Formula  Space group  Case  Functional  Remark  Mean Fermi velocity [×10⁵ m/s]
MoNiP8  P-31c, no. 163  r2SCAN structure  r2SCAN meta-GGA  -  3.19
Y4C5  Pbam, no. 55  r2SCAN structure, axes c < a < b  DFT (PBEsol)  -  4.42
CaCu2Sn2  C2/m, no. 12  r2SCAN structure, axes b < c < a  r2SCAN meta-GGA  -  8.46
YCuP2  P4/nmm  r2SCAN structure  LAK  -  10.8
La2Ni2I  P-6m2, no. 187  r2SCAN structure  r2SCAN meta-GGA  without dispersion, so weakly bound layers or chains may lie too far apart  2.74
Ca5Ir  Pnma, no. 62  r2SCAN structure, axes c < a < b  r2SCAN meta-GGA  -  3.70
Pt2CdZn  P4/mmm, no. 123  r2SCAN structure  HSE06 hybrid DFT  -  14.1
LaBi  Fm-3m  r2SCAN structure  r²SCAN+SOC  without dispersion, so weakly bound layers or chains may lie too far apart  5.15
beta-dimolybdenum nitride  -  r2SCAN structure  HSE06 hybrid DFT  the lattice has imaginary phonons at 295 K in one or more functionals  5.54
Li2IrIn  F-43m, no. 216  r2SCAN structure  r2SCAN meta-GGA  -  8.90
BaRu2P2  I4/mmm, no. 139  r2SCAN structure  DFT (PBEsol)  -  5.16
MoZn7  Fm-3m, no. 225  r2SCAN structure  r2SCAN meta-GGA  -  6.54
WAs2 (tungsten diarsenide)  C2/m, no. 12  r2SCAN structure, axes b < c < a  DFT (PBEsol)  -  4.43
1T-rhodium ditelluride  P-3m1, no. 164  r2SCAN structure  DFT (PBEsol)  without dispersion, so weakly bound layers or chains may lie too far apart  6.80
K (potassium)  Fm-3m, no. 225  r2SCAN structure  r2SCAN meta-GGA  -  8.43
CaCu  P21/m, no. 11  r2SCAN structure, axes b < a < c  r2SCAN meta-GGA  -  5.47
molybdenum borosilicide T2 phase  -  r2SCAN structure  r²SCAN+SOC  -  4.51
HfOs  Pm-3m  r2SCAN structure  r²SCAN+SOC  -  8.53
B2 MgPd  -  r2SCAN structure  DFT (PBEsol)  the lattice has imaginary phonons at 295 K in one or more functionals  9.41
InTaS2  P-6m2, no. 187  r2SCAN structure  DFT (PBEsol)  -  5.96
BiRe2O6  C2/c, no. 15  r2SCAN structure, axes b < c < a  r²SCAN+SOC  -  2.95
Zr5AlSn3  P63/mcm, no. 193  r2SCAN structure  r²SCAN+SOC  -  3.32
TiPtSi  Pnma, no. 62  r2SCAN structure, axes b < a < c  DFT (PBEsol)  -  2.26
CaNi2Si  P63/mmc, no. 194  r2SCAN structure  LAK  -  6.16